DFT results

HSE06 predicts that Ba2ZnAl [Imm2] (-2.25% biaxial strain in the (100) plane, other dimensions held) has a computed bandgap energy of 0.00 eV.